## AlY2Si2 [C2/m, monoclinic], point defect V_Al^{0}, 35-atom cell
r²SCAN results
mean outward shift of the defect site's first shell of neighbours: -0.040 Å
largest shift of a host atom: 0.058 Å

## Ge2Si3O10 [C2, monoclinic], point defect V_Si^{0} (site 1 of 2), 30-atom cell
GGA-PBE results
mean outward shift of the defect site's first shell of neighbours: -0.310 Å
largest shift of a host atom: 0.917 Å

## tetrataenite (FeNi), point defect Ni_Fe^{0}, 32-atom cell
GGA-PBEsol results
mean outward shift of the defect site's first shell of neighbours: -0.009 Å
largest shift of a host atom: 0.022 Å

## Ag3KSe2 [C2/m, monoclinic], point defect V_Ag^{0} (next to 7 Ag and 3 Se), 36-atom cell
GGA-PBE results
mean outward shift of the defect site's first shell of neighbours: -0.081 Å
largest shift of a host atom: 0.619 Å

## BiVO4 [Pbcn], neutral Bi-on-V antisite, 48-atom cell
GGA-PBE results
mean outward shift of the defect site's first shell of neighbours: 0.270 Å
largest shift of a host atom: 0.344 Å

## Sc3Y2N5 [R-3m, rhombohedral], point defect V_N^{0} (site 2 of 3), 30-atom cell
GGA-PBEsol results
mean outward shift of the defect site's first shell of neighbours: 0.104 Å
largest shift of a host atom: 0.132 Å

## A15 Cr3Si, point defect V_Si^{0}, 32-atom cell
GGA-PBEsol results
mean outward shift of the defect site's first shell of neighbours: -0.056 Å
largest shift of a host atom: 0.056 Å

## OsIrLi2O6 [R-3, rhombohedral], point defect V_Ir^{0}, 40-atom cell
GGA-PBE results
mean outward shift of the defect site's first shell of neighbours: 0.159 Å
largest shift of a host atom: 1.255 Å

## spinel CdIn2O4 [Fd-3m], neutral Cd-on-In antisite, 28-atom cell
GGA-PBEsol results
mean outward shift of the defect site's first shell of neighbours: 0.065 Å
largest shift of a host atom: 0.067 Å

## ZnBaAsF [P4/nmm, tetragonal], point defect V_As^{0}, 32-atom cell
r²SCAN results
mean outward shift of the defect site's first shell of neighbours: -0.157 Å
largest shift of a host atom: 0.158 Å

## SnZn2GeO6 [R3, rhombohedral], point defect Sn_Zn^{0} (site 2 of 2), 40-atom cell
GGA-PBE results
mean outward shift of the defect site's first shell of neighbours: 0.212 Å
largest shift of a host atom: 0.220 Å

## alpha-MoSi2 [I4/mmm, tetragonal], point defect V_Si^{0}, 27-atom cell
GGA-PBEsol results
mean outward shift of the defect site's first shell of neighbours: 0.006 Å
largest shift of a host atom: 0.099 Å